With ensemble Monte Carlo (on r2SCAN's valleys corrected by HSE06), we obtain for InGeS3 (#162) a fall of the electrons' velocity between the field of its maximum and twice that field of 33 %, a maximum drift velocity of electrons of 1.45 10⁷ cm/s, a field at which electrons reach 90% of their maximum velocity of 47 kV/cm, an electron mobility along the field by Monte Carlo of 350 cm²/(V s), a field at the electrons' peak velocity of 62 kV/cm and a mean energy of electrons at 100 kV/cm of 0.505 eV.
Calculations on AgInGa2As2S2 (Pmm2) with ensemble Monte Carlo (on r2SCAN's valleys corrected by HSE06) yield a fall of the electrons' velocity between the field of its maximum and twice that field of 27 %, a maximum drift velocity of electrons of 2.06 10⁷ cm/s, a field at which electrons reach 90% of their maximum velocity of 9.4 kV/cm, an electron mobility along the field by Monte Carlo of 2700 cm²/(V s), a field at the electrons' peak velocity of 13 kV/cm and a mean energy of electrons at 100 kV/cm of 0.828 eV.
With ensemble Monte Carlo (on r2SCAN's valleys corrected by HSE06), we obtain for Hg2CdZnSeS3 (P1) a fall of the electrons' velocity between the field of its maximum and twice that field of 31 %, a maximum drift velocity of electrons of 2.08 10⁷ cm/s, a field at which electrons reach 90% of their maximum velocity of 24 kV/cm, an electron mobility along the field by Monte Carlo of 910 cm²/(V s), a field at the electrons' peak velocity of 31 kV/cm and a mean velocity of electrons over their first 50 nm at 100 kV/cm of 3.67 10⁷ cm/s.
Calculations on MgCd2Te3 (#9) with ensemble Monte Carlo (on r2SCAN's valleys corrected by HSE06) yield a fall of the electrons' velocity between the field of its maximum and twice that field of 33 %, a maximum drift velocity of electrons of 1.44 10⁷ cm/s, a field at which electrons reach 90% of their maximum velocity of 18 kV/cm, an electron mobility along the field by Monte Carlo of 760 cm²/(V s), a mean energy of electrons at 100 kV/cm of 0.925 eV and a mean velocity of electrons over their first 50 nm at 100 kV/cm of 3.26 10⁷ cm/s.
With ensemble Monte Carlo (on r2SCAN's valleys corrected by HSE06), we obtain for ordered InSe0.75S0.25 (#186) a fall of the electrons' velocity between the field of its maximum and twice that field of 31 %, a maximum drift velocity of electrons of 1.40 10⁷ cm/s, a field at which electrons reach 90% of their maximum velocity of 16 kV/cm, an electron mobility along the field by Monte Carlo of 1100 cm²/(V s), a field at the electrons' peak velocity of 23 kV/cm and a mean energy of electrons at 100 kV/cm of 0.585 eV.
With ensemble Monte Carlo (on r2SCAN's valleys corrected by HSE06), we obtain for CaIn2P2 (#194) a fall of the electrons' velocity between the field of its maximum and twice that field of 10 %, a maximum drift velocity of electrons of 0.94 10⁷ cm/s, a field at which electrons reach 90% of their maximum velocity of 42 kV/cm, an electron mobility along the field by Monte Carlo of 370 cm²/(V s), a mean energy of electrons at 100 kV/cm of 0.186 eV and a mean velocity of electrons over their first 50 nm at 100 kV/cm of 1.07 10⁷ cm/s.
With ensemble Monte Carlo (on r2SCAN's valleys corrected by HSE06), we obtain for ordered Mg0.5Zn0.5S (#31) a fall of the electrons' velocity between the field of its maximum and twice that field of 21 %, a maximum drift velocity of electrons of 1.86 10⁷ cm/s, a field at which electrons reach 90% of their maximum velocity of 92 kV/cm, an electron mobility along the field by Monte Carlo of 330 cm²/(V s), a field at the electrons' peak velocity of 130 kV/cm and a mean energy of electrons at 100 kV/cm of 0.192 eV.
With ensemble Monte Carlo (on r2SCAN's valleys corrected by HSE06), we obtain for wurtzite cadmium sulphide a fall of the electrons' velocity between the field of its maximum and twice that field of 32 %, a maximum drift velocity of electrons of 2.02 10⁷ cm/s, a field at which electrons reach 90% of their maximum velocity of 47 kV/cm, an electron mobility along the field by Monte Carlo of 550 cm²/(V s), a field at the electrons' peak velocity of 59 kV/cm and a mean energy of electrons at 100 kV/cm of 1.211 eV.
Calculations on ordered Ge0.75Si0.25S2 (#111) with ensemble Monte Carlo (on r2SCAN's valleys corrected by HSE06) yield a fall of the electrons' velocity between the field of its maximum and twice that field of 7 %, a maximum drift velocity of electrons of 1.16 10⁷ cm/s, a field at which electrons reach 90% of their maximum velocity of 87 kV/cm, an electron mobility along the field by Monte Carlo of 220 cm²/(V s), a mean energy of electrons at 100 kV/cm of 0.097 eV and a mean velocity of electrons over their first 50 nm at 100 kV/cm of 1.08 10⁷ cm/s.
Calculations on Li2GeSe3 (#38) with ensemble Monte Carlo (on r2SCAN's valleys corrected by HSE06) (remark: with couplings borrowed from higher states) yield a fall of the electrons' velocity between the field of its maximum and twice that field of 17 %, a maximum drift velocity of electrons of 1.22 10⁷ cm/s, a field at which electrons reach 90% of their maximum velocity of 89 kV/cm, an electron mobility along the field by Monte Carlo of 250 cm²/(V s), a mean energy of electrons at 100 kV/cm of 0.110 eV and a mean velocity of electrons over their first 50 nm at 100 kV/cm of 1.16 10⁷ cm/s.
Calculations on AgZn2InS4 (I-42m) with ensemble Monte Carlo (on r2SCAN's valleys corrected by HSE06) yield a fall of the electrons' velocity between the field of its maximum and twice that field of 34 %, a maximum drift velocity of electrons of 1.89 10⁷ cm/s, a field at which electrons reach 90% of their maximum velocity of 44 kV/cm, an electron mobility along the field by Monte Carlo of 610 cm²/(V s), a field at the electrons' peak velocity of 58 kV/cm and a mean energy of electrons at 100 kV/cm of 0.832 eV.
Calculations on LiZn4GaN4 (#5) with ensemble Monte Carlo (on r2SCAN's valleys corrected by HSE06) yield a fall of the electrons' velocity between the field of its maximum and twice that field of 28 %, a maximum drift velocity of electrons of 3.32 10⁷ cm/s, a field at which electrons reach 90% of their maximum velocity of 61 kV/cm, an electron mobility along the field by Monte Carlo of 1500 cm²/(V s), a field at the electrons' peak velocity of 92 kV/cm and a mean velocity of electrons over their first 50 nm at 300 kV/cm of 4.83 10⁷ cm/s.
Calculations on double perovskite Sr2InSbO6 with ensemble Monte Carlo (on r2SCAN's valleys corrected by HSE06) yield a fall of the electrons' velocity between the field of its maximum and twice that field of 28 %, a maximum drift velocity of electrons of 2.13 10⁷ cm/s, a field at which electrons reach 90% of their maximum velocity of 390 kV/cm, an electron mobility along the field by Monte Carlo of 120 cm²/(V s), a field at the electrons' peak velocity of 510 kV/cm and a mean energy of electrons at 300 kV/cm of 0.113 eV.
Calculations on HgZn2Se3 (#9) with ensemble Monte Carlo (on r2SCAN's valleys corrected by HSE06) yield a fall of the electrons' velocity between the field of its maximum and twice that field of 35 %, a maximum drift velocity of electrons of 1.85 10⁷ cm/s, a field at which electrons reach 90% of their maximum velocity of 15 kV/cm, an electron mobility along the field by Monte Carlo of 1100 cm²/(V s), a field at the electrons' peak velocity of 19 kV/cm and a mean energy of electrons at 100 kV/cm of 1.206 eV.
Calculations on AgHgZnInSeS3 (#1) with ensemble Monte Carlo (on r2SCAN's valleys corrected by HSE06) yield a fall of the electrons' velocity between the field of its maximum and twice that field of 30 %, a maximum drift velocity of electrons of 1.88 10⁷ cm/s, a field at which electrons reach 90% of their maximum velocity of 25 kV/cm, an electron mobility along the field by Monte Carlo of 800 cm²/(V s), a field at the electrons' peak velocity of 34 kV/cm and a mean energy of electrons at 100 kV/cm of 1.030 eV.
With ensemble Monte Carlo (on r2SCAN's valleys corrected by HSE06), we obtain for Zn4TeSe3 (P-43m) a fall of the electrons' velocity between the field of its maximum and twice that field of 29 %, a maximum drift velocity of electrons of 1.66 10⁷ cm/s, a field at which electrons reach 90% of their maximum velocity of 21 kV/cm, an electron mobility along the field by Monte Carlo of 880 cm²/(V s), a field at the electrons' peak velocity of 29 kV/cm and a mean energy of electrons at 100 kV/cm of 1.103 eV.
Calculations on Li5MgZnAs3 (#186) with ensemble Monte Carlo (on r2SCAN's valleys corrected by HSE06) yield a fall of the electrons' velocity between the field of its maximum and twice that field of 21 %, a maximum drift velocity of electrons of 1.15 10⁷ cm/s, a field at which electrons reach 90% of their maximum velocity of 19 kV/cm, an electron mobility along the field by Monte Carlo of 780 cm²/(V s), a field at the electrons' peak velocity of 27 kV/cm and a mean energy of electrons at 100 kV/cm of 0.255 eV.
With ensemble Monte Carlo (on r2SCAN's valleys corrected by HSE06), we obtain for LiZnGaN2 (#115) a fall of the electrons' velocity between the field of its maximum and twice that field of 31 %, a maximum drift velocity of electrons of 3.05 10⁷ cm/s, a field at which electrons reach 90% of their maximum velocity of 110 kV/cm, an electron mobility along the field by Monte Carlo of 1700 cm²/(V s), a field at the electrons' peak velocity of 150 kV/cm and a mean energy of electrons at 300 kV/cm of 1.247 eV.
Calculations on ordered Hg0.4Zn0.6Se (#44) with ensemble Monte Carlo (on r2SCAN's valleys corrected by HSE06) yield a fall of the electrons' velocity between the field of its maximum and twice that field of 32 %, a maximum drift velocity of electrons of 1.78 10⁷ cm/s, a field at which electrons reach 90% of their maximum velocity of 13 kV/cm, an electron mobility along the field by Monte Carlo of 1300 cm²/(V s), a field at the electrons' peak velocity of 18 kV/cm and a mean velocity of electrons over their first 50 nm at 100 kV/cm of 4.26 10⁷ cm/s.